Calculated properties

Pb6Sn2Te3S5 in Cm by PET-MAD-S 1.6 (machine-learned potential) -> formation energy per atom -0.53 eV atom⁻¹
cotunnite PbCl2 by TASK -> computed energy band gap 4.78 eV; vs experiment: band gap = 4.88 eV (orthorhombic, 298 K)
monoclinic Sn3Ti2S6Se4 in C2/m by HSE03 -> D(E) averaged from about 0.4 eV below to about 0.4 eV above E_F 0.126 states/eV per atom
hexagonal BiSeBr in P6_3mc, 2D slab, 4L by HSE12 (remark: doubtful) -> VBM depth below vacuum 7.18 eV
tetragonal Co5Ta4 in I4/mmm, (100) slab, 8.0-Å-thick slab by MVS -> electron work function 3.80 eV
monoclinic SrTeO3 in P2_1/c, P_O defect (site 3 of 3), sublattice concentration 1/24 by BEEF-vdW (remark: doubtful: it includes the strain energy of another functional's geometry) -> energy of substitution 4.95 eV
Ti3Sb in I4/mcm, (101) surface, 11.6 Å film by HSE06 hybrid DFT -> electron work function 3.65 eV
cubic Al2FeMn in Fm-3m, (110) slab, 8.2-Å-thick slab by MACE-MPA-0 (machine-learned potential) -> surface formation energy 1.66 J m⁻²
monoclinic Ni2Co2Ru3 in Cm, (010) slab, 3.9-Å-thick slab by r2SCAN meta-GGA (remark: doubtful) -> electron work function 4.33 eV
tetragonal Nb5Te4 in I4/m, (110) slab, 7.3-Å-thick slab by SOGGA -> D(E) averaged from about 0.2 eV below to about 0.2 eV above E_F 0.562 states/eV per atom
Sr2GeO4 in P21/c, In substituting for Ge, 1 in 4 by r2SCAN meta-GGA -> net spin magnetic moment per cell 1 μB, max. atomic spin moment m_s 0.550 μB
trigonal TiHfP in P31m, Zr_Hf defect, sublattice concentration 1/9 by SevenNet-0 (machine-learned potential) -> energy of substitution -0.14 eV
tetragonal Mn4NbP2 in P4_2/mnm, (100) slab, 13.4-Å-thick slab by DFT (PBEsol) (remark: doubtful) -> electron work function 4.21 eV
tetragonal NiCoFe2Pd in P4mm by PBEsol+DMFT -> largest persistent d-electron local moment in the paramagnet 2.688 μB, largest instantaneous d-shell moment m_inst 2.860 μB
hexagonal Al3PdIr2Zr3 in P-62m, (10-10) slab, 12.3-Å-thick slab by HSE06 hybrid DFT -> electron work function 3.97 eV
rhombohedral AlZnPS in R3m, (11-20) slab, 9.6-Å-thick slab by DFT-LDA -> computed energy band gap 1.75 eV